[GGA-PBEsol] SnGe₂Te₃ [I4/mmm, tetragonal], P = 4.5 GPa: ΔV/V0 = -7.327 %